r²SCAN-D4//ωB97X-D3(BJ) run on gas-phase dissociative ionization e⁻ + WF6(NMe3) → WF5(NMe3) + F⁺ + 2 e⁻ (remark: not checked against measurements) finished: thermodynamic threshold (T = 0 K) = 21.74 eV
r²SCAN+rVV10 run on a free-standing (100) film of 8 cation layers cut from tetragonal (P42/nmc) HfO2, indexed on a 3.6 × 3.6 × 5.2 Å cell, with 1 × (3 O replaced by 2 N) on each face per 37 Å² cell (remark: not checked against measurements; it may have no barrier to the lower form; only metastable) finished: cation layer 1 effective coordination number (layers numbered from the surface, mean of top and bottom) = 4.8, cation layer 2 effective coordination number (layers numbered from the surface, mean of top and bottom) = 5.6, cation layer 3 effective coordination number (layers numbered from the surface, mean of top and bottom) = 7.0, cation layer 4 effective coordination number (layers numbered from the surface, mean of top and bottom) = 6.8
DFT-r2SCAN run on InGaZnO4 (P2/m), vacancy of O next to a vacancy of Zn, with its cations ordered, on the O site with 2 Ga + 2 Zn neighbours at a mean 1.99 Å, net spin 1 μB at charge +1 and 0 μB at charge 0 (remark: one charge is never the lowest (negative U); from an extrapolated curve; such barriers missed their lab check, and real ones can be far lower) finished: Marcus barrier for electron capture in charge state +1 = 1.22 eV, classical hole-capture energy barrier from the crossing of the configuration-coordinate curves, initial charge 0 = 0.09 eV, hole capture barrier from Marcus theory (initial charge state 0) = 0.10 eV
RPBE run on O adatom on Cu(100) (remark: not checked against measurements) finished: adatom binding energy relative to the free atom (negative = bound) = -4.502 eV